Calculated properties

Within BEEF-vdW, a RuNi<sub>2</sub>Cu(110) slab (P4/mmm) (film 5.4 angstroms in thickness) is found to have a density of electronic states g(E) within roughly 0.2 eV on either side of the Fermi level of 1.340 states/eV per atom.
Within HSE06 hybrid DFT, a (111) film of VPd3 (about 11 Å thick) is found to have a density of electronic states g(E) within roughly 0.2 eV on either side of the Fermi level of 0.379 states/eV per atom, a spin polarization near the Fermi level of 4.09 % and a maximum local spin moment of 2.121 Bohr magnetons.
A (10-10)-oriented film of Nb<sub>4</sub>V<sub>2</sub>C<sub>3</sub> (thickness ≈ 9 Å, indexed as {11-20} in the underlying hexagonal cell) was studied in HISS, where its density of electronic states g(E) within roughly 0.2 eV on either side of the Fermi level equals 0.353 states/eV per atom.
Within DFT (PBEsol), the (11-20) surface of CoWP2 (P63/mmc) (4.9 Å film) (remark: doubtful) is found to have a density of electronic states g(E) within roughly 0.2 eV on either side of the Fermi level of 0.592 states/eV per atom.